First-principles data

Crystal	Space group	System	Theory	Remark	Result
freestanding Al<sub>2</sub>O<sub>3</sub> thin film with (001) surfaces and 6 cation layers derived from the bulk θ structure (C2/m)	-	indexed on a 11.8 × 2.9 × 5.6 Å cell, 2×1 cell, with 5 H2O taken up on each face per 34 Å² cell	r2SCAN+rVV10	this method missed its lab check	surface energy (mean of both faces, relative to the crystal and free H2O at 0 K) -1.21 J/m2; energy change from the bare film (per H2O taken up, negative if favorable) -1.679 eV
m-HfO<sub>2</sub> (010) slab in vacuum (P21/c, 6 cation layers)	-	with 2 HCl taken up on each face per 26 Å² cell	r2SCAN on r2SCAN+rVV10 geometries	not checked against measurements	surface energy (mean of both faces, relative to the crystal and free HCl at 0 K) -0.07 J/m2; energy relative to the bulk monoclinic (P21/c) phase and free HCl at 0 K -19.0 meV per cation; energy change from the bare film (per HCl taken up, negative if favorable) -1.343 eV
a free-standing (110) film of 4 cation layers cut from rutile (P42/mnm) TiO2	-	2×1 cell, with 1 H2O taken up on each face per 38 Å² cell	r2SCAN+rVV10	this method missed its lab check	surface energy (mean of both faces, relative to the crystal and free H2O at 0 K) 0.41 J/m2; energy change from the bare film (per H2O taken up, negative if favorable) -1.009 eV
freestanding ZrO<sub>2</sub> membrane with (011) faces and 12 cation layers, derived from the polar oIII polymorph (Pca2_1)	-	polar axis c, 1×2 cell, with 1 × (O²⁻ added on the positive face and O²⁻ taken off on the negative face) per 76 Å² cell	LDA on r2SCAN+rVV10 geometries	not checked against measurements	surface energy (mean of both faces) 1.69 J/m2; energy relative to the bulk monoclinic (P21/c) phase 373.5 meV per cation; energy of the crystal that it was cut from relative to the bulk monoclinic (P21/c) phase 40.1 meV per cation; vacuum level at the polarization's positive face minus that at its negative face -0.11 eV
a free-standing (101) film of 6 cation layers cut from tetragonal (P42/nmc) Hf0.5Zr0.5O2	-	indexed on a 3.6 × 3.6 × 5.2 Å cell, Hf and Zr in alternate planes, with 2 H2O taken up on each face per 45 Å² cell	one-shot HSE06 on r2SCAN+rVV10 orbitals and geometries	the same calculation in r2SCAN+rVV10 missed its lab check	surface energy (mean of both faces, relative to the crystal and free H2O at 0 K) 0.27 J/m2; energy change from the bare film (per H2O taken up, negative if favorable) -1.270 eV
free-standing (100) film of 3 cation layers cut from body-centred tetragonal (P42/mnm) ZnO	-	indexed on a 5.5 × 5.5 × 3.3 Å cell, bare	r2SCAN+rVV10	not checked against measurements	surface energy (mean of both faces) 0.91 J/m2; energy relative to the bulk wurtzite (P63mc) phase 415.5 meV per cation; energy of the crystal that it was cut from relative to the bulk wurtzite (P63mc) phase 76.7 meV per cation; magnitude of the difference between its faces' vacuum levels 0.00 eV
CoSi2	-	(335) surface, fluorite structure, unreconstructed, terrace ending in a whole Si-Co-Si layer, vicinal to (111), second lowest-energy edge termination in PBEsol at midway chemical potentials, whose least coordinated atom is Si with 5 neighbours, stoichiometric	r2SCAN+rVV10 on rescaled PBEsol geometries	not checked against measurements	surface energy 2.31 J/m2
free-standing (0001) film of 6 cation layers cut from layered hexagonal (P63/mmc) GaN	-	indexed on a 3.3 × 3.3 × 4.7 Å cell, bare	HSE06 on r2SCAN+rVV10 geometries	not checked against measurements	surface energy (mean of both faces) 0.32 J/m2; energy relative to the bulk wurtzite (P63mc) phase 556.4 meV per cation; energy of the crystal that it was cut from relative to the bulk wurtzite (P63mc) phase 493.2 meV per cation; magnitude of the difference between its faces' vacuum levels 0.01 eV
dinickel silicide (Ni<sub>2</sub>Si)	No. 62	(111) surface, outer planes as cut: Ni/Ni/Ni/Ni at depths of 0.0/0.2/0.3/0.4 Å, axes: 5.0 × 3.7 × 7.0 Å	rev-vdW-DF2	not checked against measurements	surface energy (at mid-range chemical potentials) 2.64 J/m2; surface energy (Si-poor limit) 2.43 J/m2; surface energy (Si-rich limit) 2.86 J/m2